Simulation summary

| crystal | system | functional | length of the longest Ni-C bond within the adsorbed species [Å] | longest C-C bond length in the adsorbate [Å] |
|---|---|---|---|---|
| Ni(CH2CHCH2)2 adsorbed on Ni/Si-terminated NiSi(111) precovered with 5.2 CH3 per nm² | 1.16 nm² cell | rev-vdW-DF2 | 2.01 | 1.42 |